Computed values

With DFT-r2SCAN, we obtain for B at the Σ11 (113)[1-10] symmetric tilt grain boundary in fcc Cu (interstitial, 1.18 solute atoms per nm²) a nearest-neighbour B–Cu spacing (minimum) of 2.02 Å, a Bader charge of the B solute of -0.34 e and a GB expansion along the plane normal, referenced to the clean GB of 0.05 Å.